MgY2S3 (space group I4/mmm), (110) surface, 10.7 Å film by HSE03 -> density of states within about 0.2 eV of the Fermi level 0.316 states/eV per atom
BaAgSn intermetallic (space group P4/nmm) by PBEsol+SOC -> density of states within about 0.2 eV of the Fermi level 0.663 states/eV per atom, shear modulus (Hill average) 17.28 GPa, Young's modulus (Hill average) 44.82 GPa, elastic constant C11 73.75 GPa, elastic constant C12 17.54 GPa, elastic constant C13 23.62 GPa
SrLa$_{4}$Ag$_{5}$ intermetallic (space group P4/mmm), (110) surface plane, thickness t = 5.3 Å by AM05 -> density of states within about 0.2 eV of the Fermi level 1.346 states/eV per atom
indium(III) telluride (space group R$\bar{3}$c) by rMS-RPBEl -> density of states within about 0.2 eV of the Fermi level 0.133 states/eV per atom
lanthanum gold gallium germanide (La$_{3}$AuGa$_{3}$Ge$_{2}$) (space group P$\bar{6}$2m), (10$\bar{1}$0) surface plane, thickness t = 12.6 Å by N12 -> density of states within about 0.2 eV of the Fermi level 0.477 states/eV per atom
RuRhPtAl$_{3}$ intermetallic (space group Amm2), (010) surface plane, thickness t = 4.2 Å by r²SCAN+SOC -> density of states within about 0.2 eV of the Fermi level 0.557 states/eV per atom
Ag9Cu (space group P4/m), (110) surface, 9.0 Å film by r²SCAN -> density of states within about 0.2 eV of the Fermi level 0.294 states/eV per atom
cobalt hafnium silicide (Co$_{2}$Hf$_{3}$Si$_{4}$) (space group C2/m), (110) surface plane, thickness t = 3.6 Å by r²SCAN -> density of states within about 0.2 eV of the Fermi level 0.750 states/eV per atom
CoCu$_{4}$Al$_{5}$ intermetallic (space group C2/m) by LDA -> density of states within about 0.2 eV of the Fermi level 0.331 states/eV per atom
RhNi4Cu4 (space group I4/mmm), (001) surface, 5.3 Å film by r²SCAN -> density of states within about 0.2 eV of the Fermi level 0.893 states/eV per atom, spin polarisation near the Fermi level -65.78 %, largest spin moment on one atom 0.813 μB
NiAl$_{5}$ intermetallic (space group P4/mmm), (110) surface plane, thickness t = 3.9 Å by r²SCAN (remark: doubtful) -> density of states within about 0.2 eV of the Fermi level 0.398 states/eV per atom
ScPtNiGa (space group P63mc), (10-10) surface, 3.6 Å film by HSE06 (remark: doubtful) -> density of states within about 0.2 eV of the Fermi level 0.488 states/eV per atom
C54 TiGe2 (space group Fddd) by r²SCAN+rVV10 -> density of states within about 0.2 eV of the Fermi level 0.335 states/eV per atom
PtTa$_{2}$S$_{4}$Se$_{2}$ (space group C2/m), nanosheet, 2 ML by v2-sregTM -> density of states within about 0.2 eV of the Fermi level 0.162 states/eV per atom
Nb$_{2}$Cu intermetallic, thin (101)-oriented layer, roughly 8 Å in thickness, outermost Cu sites occupied by Ni by r²SCAN -> density of states within about 0.2 eV of the Fermi level 1.053 states/eV per atom
zirconium gallium nitride (Zr$_{3}$GaN) (space group Cmcm), (110) surface plane, thickness t = 12.9 Å by r²SCAN+D3(BJ)-ATM -> density of states within about 0.2 eV of the Fermi level 0.736 states/eV per atom
Y$_{6}$RhZn$_{5}$ intermetallic (space group Cmmm), (010) surface plane, thickness t = 14.8 Å by optPBE-vdW -> density of states within about 0.2 eV of the Fermi level 0.786 states/eV per atom
Ta$_{2}$Fe$_{3}$Co intermetallic, thin (10$\bar{1}$0)-oriented layer, slab thickness of about 12 Å, indexed in the ordered cell, Fe atoms nearest the surface replaced with Mn by vdW-DF2 -> density of states within about 0.2 eV of the Fermi level 1.352 states/eV per atom, spin polarisation near the Fermi level -5.17 %, largest spin moment on one atom 2.666 μB
LuPb$_{2}$ intermetallic (space group I4/mmm), (101) surface plane, thickness t = 14.5 Å by LDA -> density of states within about 0.2 eV of the Fermi level 0.783 states/eV per atom
Ta$_{4}$Ir intermetallic (space group I4/m), (100) surface plane, thickness t = 10.7 Å by vdW-DF2 -> density of states within about 0.2 eV of the Fermi level 0.952 states/eV per atom
MoPd$_{2}$ intermetallic (space group Cmcm) by r²SCAN+rVV10 -> density of states within about 0.2 eV of the Fermi level 0.529 states/eV per atom
Rh$_{2}$AgZn$_{3}$ intermetallic (space group Cmmm), (010) surface plane, thickness t = 6.3 Å by r²SCAN -> density of states within about 0.2 eV of the Fermi level 0.312 states/eV per atom
MnAu4Ag (space group P4/mmm), (101) surface, 12.5 Å film by WC (remark: not the ground state) -> density of states within about 0.2 eV of the Fermi level 0.375 states/eV per atom, largest spin moment on one atom 4.065 μB
HfZr4Ag (space group P4/mmm), (110) surface, 8.8 Å film by r²SCAN -> density of states within about 0.2 eV of the Fermi level 1.479 states/eV per atom